| Compound | Space group | Method | Result |
|---|---|---|---|
| Sc2AlCrO6 | R3 | DFT-HSE06 | theoretical direct gap Eg^dir 5.23 eV |
| Au3VTe4 | P-43m | r²SCAN+rVV10 | theoretical direct gap Eg^dir 0.86 eV; theoretical band gap with SOC 0.56 eV |
| tetragonal Ba₂LaIrO₆ | P4₂/m | DFT-HSE06 | theoretical direct gap Eg^dir 1.60 eV |
| triclinic C₁₁H₉NO₂Se | P1̄ | r²SCAN+rVV10 | theoretical direct gap Eg^dir 3.99 eV |
| rhombohedral Na₂FeReO₆ | R3̄ | DFT-HSE06 | theoretical direct gap Eg^dir 2.68 eV; theoretical band gap with SOC 2.58 eV |
| triclinic Tl₃SbS₄ | P1̄ | DFT-HSE06 | theoretical direct gap Eg^dir 2.21 eV; theoretical band gap with SOC 1.91 eV; theoretical Eg^dir (with SOC) 2.13 eV |
| orthorhombic CsLiPaS₃ | Cmcm | DFT-HSE06 | theoretical direct gap Eg^dir 2.31 eV |
| tetragonal HfS | I4₁md | DFT-HSE06 | theoretical direct gap Eg^dir 0.44 eV; theoretical band gap with SOC 0.15 eV; theoretical Eg^dir (with SOC) 0.19 eV |